First-principles data

Ga2Al2P3As (space group Amm2) by GGA-PBE -> mean atomic volume 21.5 Å³/atom
ScInGa2O6 (space group P-3m1) by SevenNet-0 (machine-learned potential) -> mean atomic volume 11.7 Å³/atom
TiTaS2 (space group Imm2) by PET-MAD-S 1.6 (machine-learned potential) -> mean atomic volume 15.1 Å³/atom
Ca6As2I2ClBr3 (space group P-4m2) by SevenNet-l3i5 (machine-learned potential) -> mean atomic volume 31.5 Å³/atom